Calculated properties

[DFT (PBEsol)] Pb2CdZnSe4 [Pm]: volume per atom = 30.4 Å³ per atom